Ni2GaO4 (Fd-3m); r²SCAN+U; reflectance at a wavelength of 450 nm: 10 %; reflectance at a wavelength of 550 nm: 5 %; reflectance at a wavelength of 633 nm: 39 %; reflectance at a wavelength of 650 nm: 65 %
hexagonal CeMgPd (P-62m, hexagonal); r²SCAN; reflectance at a wavelength of 450 nm: 46 %; reflectance at a wavelength of 550 nm: 53 %; reflectance at a wavelength of 633 nm: 62 %; reflectance at a wavelength of 650 nm: 63 %
trigonal CePuPBr<sub>2</sub> (P3m1, trigonal); r²SCAN+rVV10; reflectance at a wavelength of 450 nm: 22 %; reflectance at a wavelength of 550 nm: 18 %; reflectance at a wavelength of 633 nm: 16 %; reflectance at a wavelength of 650 nm: 15 %